Calculated properties

a relaxation time of 10 fs in r²SCAN with spin-orbit coupling gives Na2PdH6 in Fm-3m (temperature: 300, doping: 20) a peak power factor with electrons at 300 K for 10 fs of 8.3 μW/(cm K²) and a peak power factor with holes at 300 K for 10 fs of 60.2 μW/(cm K²). a relaxation time of 10 fs in r²SCAN with spin-orbit coupling predicts that Bi2Sb2Te3 in R-3m (temperature: 300, doping: 20) has a peak power factor with electrons at 300 K for 10 fs of 31.0 μW/(cm K²) and a peak power factor with holes at 300 K for 10 fs of 10.3 μW/(cm K²). a relaxation time of 10 fs in r²SCAN with spin-orbit coupling gives H6 In1 K2 Rh1 in Fm3̄m, #225 (temperature: 300, doping: 20) a peak power factor with electrons at 300 K for 10 fs of 70.7 μW/(cm K²) and a peak power factor with holes at 300 K for 10 fs of 7.1 μW/(cm K²). a relaxation time of 10 fs in r²SCAN with spin-orbit coupling predicts that GaGe2Te in R3m (temperature: 300, doping: 20) has a peak power factor with electrons at 300 K for 10 fs of 4.0 μW/(cm K²) and a peak power factor with holes at 300 K for 10 fs of 3.1 μW/(cm K²).